PBEsol+DMFT run on NbCrPt6 (P-6m2) finished: largest lasting moment of a d shell in the paramagnet = 3.742 μB, largest instantaneous moment of a d shell = 3.943 μB